Hf₂TiMo₃N₆ (P1), neutral nitrogen monovacancy (V_N) (site 1 of 2), 36 atoms per supercell, pure elements as reference; MACE-MPA-0 (machine-learned potential); energy of formation 2.0 eV
PtAgCu₃ (I4mm), neutral platinum-on-copper antisite (Pt_Cu) (next to 9 Cu and 4 Pt), 25 atoms per supercell, pure elements as reference; PBEsol; energy of formation 0.0 eV
LaFeAl₁₁ (P1̄), neutral native aluminum interstitial (Alᵢ), 26 atoms per supercell, pure elements as reference; r2SCAN; energy of formation 2.5 eV
CoAg3C6N6 (P-31m), neutral Ag vacancy, 32-atom cell, from the pure elements; r2SCAN; energy of formation 2.3 eV
GaAlSe₃, neutral aluminum monovacancy (V_Al) in a sheet, 60 atoms per supercell, pure elements as reference; HSE06 (remark: doubtful: it includes the strain energy of another functional's geometry); energy of formation 5.5 eV
LaRu2Sb2 (P4/nmm), neutral Ru vacancy (5-fold site), 30-atom cell, from the pure elements; rMS-RPBEl (remark: doubtful: it includes the strain energy of another functional's geometry); energy of formation 0.2 eV
CaLaAl₂Si₂ (P3̄m1), neutral native calcium interstitial (Caᵢ), 24 atoms per supercell, pure elements as reference; LAK (remark: doubtful: it includes the strain energy of another functional's geometry); energy of formation 2.7 eV
PdAu₅In₂ (Pbam), neutral gold monovacancy (V_Au) (site 3 of 3), 32 atoms per supercell, pure elements as reference; HSE06 (remark: doubtful: it includes the strain energy of another functional's geometry); energy of formation 0.4 eV
Mg₃WPt₁₂ (P4/mmm), neutral platinum monovacancy (V_Pt) (site 2 of 5), 32 atoms per supercell, pure elements as reference; MS-PBEl (remark: doubtful: it includes the strain energy of another functional's geometry); energy of formation 2.0 eV
ScHfN₂ (R3̄m), neutral hafnium-on-scandium antisite (Hf_Sc), 28 atoms per supercell, pure elements as reference; OFR2 (remark: doubtful: it includes the strain energy of another functional's geometry); energy of formation 0.5 eV
Au₂AgInSb (P3m1), neutral antimony-on-indium antisite (Sb_In), 30 atoms per supercell, pure elements as reference; optB88-vdW (remark: doubtful: it includes the strain energy of another functional's geometry); energy of formation 0.7 eV
Mg3Cd3Zn2O8 (C2/m), neutral Cd-on-Zn antisite, 32-atom cell, from the pure elements; r2SCAN; energy of formation 0.9 eV
Ge₇S₂Se₃Te₂ (Cm), neutral fluorine interstitial defect (Fᵢ), 42 atoms per supercell, pure elements as reference; LDA (remark: doubtful: it includes the strain energy of another functional's geometry); energy of formation -2.4 eV
Mg2TaPd9 (P4/mmm), neutral H interstitial, 24-atom cell, from the pure elements; r2SCAN-L (remark: doubtful: it includes the strain energy of another functional's geometry); energy of formation -0.4 eV
CsZnAs (P6̄m2), neutral native arsenic interstitial (Asᵢ), 36 atoms per supercell, pure elements as reference; SOGGA (remark: doubtful: it includes the strain energy of another functional's geometry); energy of formation 1.1 eV
InBPAs (Pmm2), neutral P-on-As antisite, 32-atom cell, from the pure elements; r2SCAN; energy of formation -0.2 eV
CoAl₃ (Cmcm), neutral cobalt monovacancy (V_Co), supercell of 24 atoms, under aluminum-rich conditions; PBEsol; energy of formation 0.4 eV
Y₂ScGa₉ (P4/mmm), neutral gallium monovacancy (V_Ga) (site 1 of 4), 24 atoms per supercell, pure elements as reference; r2SCAN; energy of formation 0.9 eV
ordered HgS₀.₇₅Se₀.₂₅ (P3m1), neutral sulfur-on-selenium antisite (S_Se) (site 2 of 2), 48 atoms per supercell, pure elements as reference; PET-OMat-S+D3(BJ) (machine-learned potential); energy of formation -0.1 eV
CsRbMg₂Sb₂ (P4mm), neutral magnesium monovacancy (V_Mg), 24 atoms per supercell, pure elements as reference; SevenNet-0+D3(BJ) (machine-learned potential); energy of formation 1.5 eV
CuAuSn (F4̄3m), neutral tin monovacancy (V_Sn), 24 atoms per supercell, pure elements as reference; r2SCAN; energy of formation 1.6 eV
TiCoNi₄Al₄ (P1), neutral nickel monovacancy (V_Ni) (next to 6 Al and 2 Ti), 30 atoms per supercell, pure elements as reference; HSE06 (remark: doubtful: it includes the strain energy of another functional's geometry); energy of formation 1.4 eV
Ni₇Sn (Fm3̄m), neutral nickel monovacancy (V_Ni) (next to 12 Ni), supercell of 32 atoms, under tin-rich conditions; SevenNet-0 (machine-learned potential); energy of formation 1.2 eV
HfRhSn (P6̄2c), neutral oxygen interstitial defect (Oᵢ), 36 atoms per supercell, pure elements as reference; r2SCAN (remark: doubtful); energy of formation -3.2 eV